DFT results

At the DFT-HSE06 level, an Ir interstitial defect in alpha-alumina (charge 0, spin 1/2, about C1 symmetry, nucleus: Ir with 5 O at 2.01 to 2.48 Å and 1 Al at 2.18 Å, part of the defect and with the most spin) (remark: transition-metal guests' couplings missed their lab check; this charge is never the stable one; much of the isotropic part may be the PAW potential's error; the PAW potential made test molecules' isotropic parts too large; the orbital term is left out, and may be large; the isotropic part lacks core polarization; in a test radical the isotropic part was over 25% off the all-electron value) shows a smallest-magnitude principal component of the Ir-193 HFC tensor of -165 MHz, an intermediate-magnitude principal value of the ¹⁹³Ir hyperfine tensor of -185 MHz and a largest-magnitude principal value of the ¹⁹³Ir hyperfine tensor of -249 MHz.